| formula | symmetry | method | static dielectric constant |
|---|---|---|---|
| Ba2AcNbO6 (barium actinium niobium oxide) | P2_1/c, no. 14 | r²SCAN | 36.5 |